DFT results

PbRaSeO6 in P312 | DFT-LDA | orientationally averaged electronic relative permittivity εr,∞ 4.094 | directionally averaged long-wavelength refractive index 2.023
ScLaLiNaTe4 in P2/m | DFT (PBEsol) (remark: doubtful) | orientationally averaged electronic relative permittivity εr,∞ 9.156 | directionally averaged long-wavelength refractive index 3.026
TiSrN2 in I-42d | r2SCAN+D3(BJ)-ATM | orientationally averaged electronic relative permittivity εr,∞ 6.384 | directionally averaged long-wavelength refractive index 2.527 | optical birefringence (extraordinary minus ordinary) -0.117
PdSrH6 in R-3m, under uniaxial strain of -2.25% in the [0001] direction, other dimensions fixed | DFT-LDA | orientationally averaged electronic relative permittivity εr,∞ 5.782 | directionally averaged long-wavelength refractive index 2.405 | optical birefringence (extraordinary minus ordinary) 0.095
TlCdBiCl6 in P312 | EV93 | orientationally averaged electronic relative permittivity εr,∞ 3.312 | directionally averaged long-wavelength refractive index 1.820 | optical birefringence (extraordinary minus ordinary) -0.077
AlY2N3 in Immm | r2SCAN+D3(BJ) | orientationally averaged electronic relative permittivity εr,∞ 7.717 | directionally averaged long-wavelength refractive index 2.778
PtPdSr2H8 in C2/m | r2SCAN+D3(BJ) | orientationally averaged electronic relative permittivity εr,∞ 4.981 | directionally averaged long-wavelength refractive index 2.232
BiCa4Te2Cl in I4/mmm | DFT (PBEsol) (remark: doubtful) | orientationally averaged electronic relative permittivity εr,∞ 7.552 | directionally averaged long-wavelength refractive index 2.748
SrO in F-43m, on the lattice of BaO | r2SCAN meta-GGA | orientationally averaged electronic relative permittivity εr,∞ 3.087 | directionally averaged long-wavelength refractive index 1.757 | optical birefringence (extraordinary minus ordinary) 0.000; vs experiment: unstrained SrO (Fm-3m): electronic permittivity = 3.31 (square of refractive index), refractive index = 1.87 (at 589.3 nm, 293 K)
Pb3SrS4 in R-3m, uniaxial strain ε = +0.5% along [1-100] | r2SCAN meta-GGA (remark: doubtful) | orientationally averaged electronic relative permittivity εr,∞ 9.125 | directionally averaged long-wavelength refractive index 3.021
Mg3CdS2Te2 in Pm, -1.5% equibiaxial strain in (001) | DFT (PBEsol) (remark: doubtful) | orientationally averaged electronic relative permittivity εr,∞ 5.620 | directionally averaged long-wavelength refractive index 2.371
brownmillerite In2Sr2O5 in Ima2 | DFT (PBEsol) (remark: doubtful) | orientationally averaged electronic relative permittivity εr,∞ 4.317 | directionally averaged long-wavelength refractive index 2.078